Compound; Case; Method; Remark; Result
MoF₆/fluorinated rutile-TiO₂(110) (F_t 5.2 nm⁻², F_br 5.2 nm⁻²); coverage 0.87 per nm², intact; HSE06-D3//r2SCAN+rVV10; "not checked against measurements; depends on the slab's thickness; the surface is metastable, as it has a lower form"; ΔE_ads (negative means binding) -0.40 eV
TiBr₄/hydroxylated α-Al₂O₃(0001), bridging OH density 15.3 nm⁻²; coverage 0.73 per nm², intact; ωB97M-V//r2SCAN+rVV10; not checked against measurements; ΔE_ads (negative means binding) -1.62 eV
RuCp2 adsorbed on fluorinated monoclinic HfO2(-111), with 18.3 F per nm²; coverage 0.76 per nm², intact; HSE06-D3//r2SCAN+rVV10; "not checked against measurements; the surface is metastable, as it has a lower form"; ΔE_ads (negative means binding) -0.68 eV
cyclo[CH2CH2CH2CH2CHCH] adsorbed on Si-terminated Mo3Si(110); -; r2SCAN+rVV10//rev-vdW-DF2; the same calculation in rev-vdW-DF2 missed its lab check; "binding energy to the surface (negative if bound) -0.69 eV; formation energy relative to CH₄(g) and H₂(g) 5.23 eV"
adsorbed MoOI₂ on Mo(321); -; optB88-vdW//rev-vdW-DF2; "the same calculation in rev-vdW-DF2 missed its lab check; a bond is so stretched that an adsorbate may be little more than its pieces; some starts fell apart, so it may be short-lived"; "binding energy to the surface (negative if bound) -7.25 eV; E_form using solid Mo and HI, H₂O and H₂ gases as references -6.59 eV"
acetic acid adsorbed on bare hexagonal La2O3(0001); coverage 0.83 per nm², intact; r2SCAN+rVV10 in VASP; at best metastable, as a reacted form is lower in r2SCAN+rVV10; ΔE_ads (negative means binding) -1.06 eV
adsorption of HfCl₄ on fluorinated wurtzite ZnO(0001) carrying 5.6 bridging F per square nanometre; coverage 0.92 per nm², intact; RPBE-D3//r2SCAN+rVV10; "not checked against measurements; the slab has an unscreened polarization field; a bond of the surface opens"; ΔE_ads (negative means binding) -2.45 eV
adsorbed CF₂O on Ru(0001); -; RPBE//rev-vdW-DF2; "the same calculation in rev-vdW-DF2 missed its lab check; some starts fell apart, so it may be short-lived"; "binding energy to the surface (negative if bound) 0.01 eV; formation energy with H₂O(g), CH₄(g), HF(g) and H₂(g) as reference species 3.00 eV"
1,3-dimethylimidazol-2-ylidene adsorbed on amorphous Si3N4 with 4.3 NH2 and 4.3 NH per nm²; coverage 0.86 per nm², intact; RPBE-D3//r2SCAN+rVV10; "not checked against measurements; one small patch, and a learned potential made the glass; the surface is metastable, as it has a lower form"; ΔE_ads (negative means binding) -0.89 eV
atomic H adsorbed on bare WC(0001), ending in W; coverage 1.14 per nm²; r2SCAN+rVV10; this method missed its lab check; "ΔE_ads (negative means binding) -3.53 eV; adsorption energy referenced to half a gas-phase H₂ molecule -1.19 eV"
TiCl₄ on Si₀.₅Ge₀.₅(100)-(2×1):Cl, one Cl on every dimer atom; coverage 0.82 per nm², intact; RPA@PBEsol//r2SCAN+rVV10; "not checked against measurements; one random arrangement of the alloy"; ΔE_ads (negative means binding) -0.27 eV
H₂O adsorbate on Si(111) with a complete Si–Cl termination layer; coverage 0.87 per nm², intact; RPBE-D3//r2SCAN+rVV10; not checked against measurements; ΔE_ads (negative means binding) -0.13 eV
HfI₄ adsorbed on silanol-terminated α-cristobalite SiO₂(101), 4.9 single (non-geminal) silanols per nm²; coverage 0.61 per nm², intact; r2SCAN+rVV10; this method missed its lab check; ΔE_ads (negative means binding) -1.05 eV
CoCp2 adsorbed on bare Ge(100), with buckled dimers (p(2×2)); coverage 0.78 per nm², intact; ωB97M-V//r2SCAN+rVV10; "the same calculation in r2SCAN+rVV10 missed its lab check; partly dissociated, with a bond stretched by over 18%; a dense layer's value rather than a lone molecule's"; ΔE_ads (negative means binding) -1.34 eV
H₂ on a distorted clean cubic TaN(100) surface; coverage 0.65 per nm², intact; RPBE; "the same calculation in r2SCAN+rVV10 missed its lab check; the program warned about an electronic state; the thin slab distorts; the surface is metastable, as it has a lower form"; ΔE_ads (negative means binding) -0.01 eV
N₂ on the Al/Co-terminated (110) surface of CoAl; -; optB88-vdW//rev-vdW-DF2; the same calculation in rev-vdW-DF2 missed its lab check; "binding energy to the surface (negative if bound) -0.91 eV; formation energy relative to NH₃(g) and H₂(g) 0.64 eV"